First-principles data

Task: estimate the HSE06 on r2SCAN geometries result for an O atom (bonded to 1 Ga and 2 Zn at 1.83 to 1.93 Å) in amorphous InGaZnO₄ (quenched structure 4, no defects) (remark: such values missed their lab check; a learned potential made the glass).
Answer: quadrupole coupling C_Q of ¹⁷O 5.34 MHz